DFT-r2SCAN gives Au<sub>6</sub>YCa in C2/m an imaginary part of the interband dielectric function at 3 eV of 5.8 and an imaginary part of the interband dielectric function at 5 eV of 6.1.
DFT-r2SCAN predicts that RuNb<sub>11</sub> in Immm has an imaginary part of the interband dielectric function at 3 eV of 19 and an imaginary part of the interband dielectric function at 5 eV of 19.
DFT-r2SCAN gives ZnPdMgSc in F-43m an imaginary part of the interband dielectric function at 3 eV of 8.1 and an imaginary part of the interband dielectric function at 5 eV of 8.6.
DFT-r2SCAN gives Sr3Pt7Ga2 in R-3m an imaginary part of the interband dielectric function at 3 eV of 9.2 and an imaginary part of the interband dielectric function at 5 eV of 4.7.
r2SCAN+rVV10 predicts that Zr<sub>2</sub>SbSe<sub>2</sub> in R-3m has an imaginary part of the interband dielectric function at 3 eV of 7.9 and an imaginary part of the interband dielectric function at 5 eV of 7.9.
DFT-r2SCAN predicts that Mo<sub>5</sub>B<sub>2</sub>P in I4/mcm has an imaginary part of the interband dielectric function at 3 eV of 13 and an imaginary part of the interband dielectric function at 5 eV of 14.
r2SCAN+rVV10 predicts that Bi<sub>5</sub>GaAu<sub>4</sub> in C2/m has an imaginary part of the interband dielectric function at 3 eV of 13 and an imaginary part of the interband dielectric function at 5 eV of 4.3.
DFT-r2SCAN predicts that Zn<sub>2</sub>Ca<sub>3</sub>Ge<sub>2</sub> in C2/m has an imaginary part of the interband dielectric function at 0.5 eV of 16, an imaginary part of the interband dielectric function at 0.75 eV of 11, an imaginary part of the interband dielectric function at 1 eV of 13, an imaginary part of the interband dielectric function at 1.25 eV of 12, an imaginary part of the interband dielectric function at 1.5 eV of 11 and an imaginary part of the interband dielectric function at 2 eV of 20.
DFT-r2SCAN predicts that SnCu<sub>2</sub>Pd<sub>9</sub> in P4/mmm has an imaginary part of the interband dielectric function at 3 eV of 10 and an imaginary part of the interband dielectric function at 5 eV of 6.4.
DFT-r2SCAN gives Al<sub>4</sub>Pt<sub>3</sub>RhCa<sub>2</sub> in P-4m2 an imaginary part of the interband dielectric function at 3 eV of 7.3 and an imaginary part of the interband dielectric function at 5 eV of 5.3.
DFT-r2SCAN gives AgY<sub>2</sub>O<sub>4</sub> in I4/mmm an imaginary part of the interband dielectric function at 3 eV of 0.38 and an imaginary part of the interband dielectric function at 5 eV of 1.5.
DFT-r2SCAN predicts that Sn<sub>2</sub>Au<sub>4</sub>MgLa in R-3m has an imaginary part of the interband dielectric function at 0.5 eV of 99, an imaginary part of the interband dielectric function at 0.75 eV of 74, an imaginary part of the interband dielectric function at 1 eV of 50, an imaginary part of the interband dielectric function at 1.25 eV of 38, an imaginary part of the interband dielectric function at 1.5 eV of 27 and an imaginary part of the interband dielectric function at 2 eV of 21.
DFT-r2SCAN predicts that Pt<sub>2</sub>La<sub>3</sub>P<sub>4</sub> in C2/m has an imaginary part of the interband dielectric function at 3 eV of 12 and an imaginary part of the interband dielectric function at 5 eV of 7.6.
DFT-r2SCAN predicts that Sc3Mg3Pt2 in P-62m has an imaginary part of the interband dielectric function at 3 eV of 7.1 and an imaginary part of the interband dielectric function at 5 eV of 6.7.
DFT-r2SCAN gives MgCa<sub>3</sub> in P6<sub>3</sub>/mmc an imaginary part of the interband dielectric function at 3 eV of 2.8 and an imaginary part of the interband dielectric function at 5 eV of 3.5.
DFT-r2SCAN gives Cu<sub>2</sub>La<sub>2</sub>AsO<sub>2</sub>S in P4mm an imaginary part of the interband dielectric function at 3 eV of 2.0 and an imaginary part of the interband dielectric function at 5 eV of 4.1.
DFT-r2SCAN predicts that Zn<sub>3</sub>Pt<sub>4</sub>Ti<sub>2</sub> in C2/m has an imaginary part of the interband dielectric function at 3 eV of 19 and an imaginary part of the interband dielectric function at 5 eV of 9.5.
DFT-r2SCAN predicts that La3PdSn3Ge2 in P-62m has an imaginary part of the interband dielectric function at 3 eV of 15 and an imaginary part of the interband dielectric function at 5 eV of 7.9.
r2SCAN+rVV10 gives HfY<sub>5</sub>Sb<sub>6</sub> in C2/m an imaginary part of the interband dielectric function at 0.5 eV of 3.5, an imaginary part of the interband dielectric function at 0.75 eV of 5.2, an imaginary part of the interband dielectric function at 1 eV of 8.5, an imaginary part of the interband dielectric function at 1.25 eV of 8.8, an imaginary part of the interband dielectric function at 1.5 eV of 9.8 and an imaginary part of the interband dielectric function at 2 eV of 13.
DFT-r2SCAN predicts that Zn<sub>5</sub>CuCa<sub>6</sub> in Cmmm has an imaginary part of the interband dielectric function at 0.5 eV of 54, an imaginary part of the interband dielectric function at 0.75 eV of 16, an imaginary part of the interband dielectric function at 1 eV of 7.4, an imaginary part of the interband dielectric function at 1.25 eV of 4.8, an imaginary part of the interband dielectric function at 1.5 eV of 3.9 and an imaginary part of the interband dielectric function at 2 eV of 5.7.
DFT-r2SCAN gives BeAu<sub>3</sub>Sr in P4/nmm an imaginary part of the interband dielectric function at 0.5 eV of 21, an imaginary part of the interband dielectric function at 0.75 eV of 19, an imaginary part of the interband dielectric function at 1 eV of 20, an imaginary part of the interband dielectric function at 1.25 eV of 20, an imaginary part of the interband dielectric function at 1.5 eV of 26 and an imaginary part of the interband dielectric function at 2 eV of 18.
DFT-r2SCAN predicts that NiZr<sub>3</sub>Y<sub>3</sub>Te<sub>2</sub> in P-62m has an imaginary part of the interband dielectric function at 0.5 eV of 35, an imaginary part of the interband dielectric function at 0.75 eV of 29, an imaginary part of the interband dielectric function at 1 eV of 32, an imaginary part of the interband dielectric function at 1.25 eV of 23, an imaginary part of the interband dielectric function at 1.5 eV of 16 and an imaginary part of the interband dielectric function at 2 eV of 17.
DFT-r2SCAN predicts that Ba2Au3Al4Sn in P-4m2 has an imaginary part of the interband dielectric function at 3 eV of 12 and an imaginary part of the interband dielectric function at 5 eV of 5.7.
DFT-r2SCAN predicts that Cu<sub>6</sub>Ba<sub>2</sub>As<sub>3</sub> in P-62m has an imaginary part of the interband dielectric function at 3 eV of 7.8 and an imaginary part of the interband dielectric function at 5 eV of 5.6.
DFT-r2SCAN predicts that SnPdNi<sub>2</sub> in Fm-3m has an imaginary part of the interband dielectric function at 3 eV of 9.6 and an imaginary part of the interband dielectric function at 5 eV of 7.1.
DFT-r2SCAN predicts that InSc<sub>2</sub>Se<sub>4</sub> in Cmcm has an imaginary part of the interband dielectric function at 0.5 eV of 0.50, an imaginary part of the interband dielectric function at 0.75 eV of 0.19, an imaginary part of the interband dielectric function at 1 eV of 0.95, an imaginary part of the interband dielectric function at 1.25 eV of 6.1, an imaginary part of the interband dielectric function at 1.5 eV of 8.0 and an imaginary part of the interband dielectric function at 2 eV of 5.2.
DFT-r2SCAN gives Ir<sub>3</sub>RhY<sub>2</sub>P<sub>4</sub> in P-4m2 an imaginary part of the interband dielectric function at 0.5 eV of 39, an imaginary part of the interband dielectric function at 0.75 eV of 24, an imaginary part of the interband dielectric function at 1 eV of 20, an imaginary part of the interband dielectric function at 1.25 eV of 19, an imaginary part of the interband dielectric function at 1.5 eV of 16 and an imaginary part of the interband dielectric function at 2 eV of 15.
DFT-r2SCAN predicts that Pd8ZnAl2 in Immm has an imaginary part of the interband dielectric function at 0.5 eV of 83, an imaginary part of the interband dielectric function at 0.75 eV of 53, an imaginary part of the interband dielectric function at 1 eV of 36, an imaginary part of the interband dielectric function at 1.25 eV of 27, an imaginary part of the interband dielectric function at 1.5 eV of 25 and an imaginary part of the interband dielectric function at 2 eV of 19.
DFT-r2SCAN gives AlMg<sub>4</sub>Sr in Pmma an imaginary part of the interband dielectric function at 3 eV of 6.4 and an imaginary part of the interband dielectric function at 5 eV of 1.7.
DFT-r2SCAN gives Cu<sub>7</sub>Y<sub>2</sub> in R-3m an imaginary part of the interband dielectric function at 0.5 eV of 127, an imaginary part of the interband dielectric function at 0.75 eV of 54, an imaginary part of the interband dielectric function at 1 eV of 31, an imaginary part of the interband dielectric function at 1.25 eV of 24, an imaginary part of the interband dielectric function at 1.5 eV of 18 and an imaginary part of the interband dielectric function at 2 eV of 11.
DFT-r2SCAN predicts that Ru<sub>2</sub>Tm<sub>5</sub> in C2/c has an imaginary part of the interband dielectric function at 0.5 eV of 71, an imaginary part of the interband dielectric function at 0.75 eV of 47, an imaginary part of the interband dielectric function at 1 eV of 34, an imaginary part of the interband dielectric function at 1.25 eV of 24, an imaginary part of the interband dielectric function at 1.5 eV of 21 and an imaginary part of the interband dielectric function at 2 eV of 21.
r2SCAN+rVV10 predicts that Th3P4-type La<sub>3</sub>Te<sub>4</sub> has an imaginary part of the interband dielectric function at 3 eV of 9.0 and an imaginary part of the interband dielectric function at 5 eV of 9.4.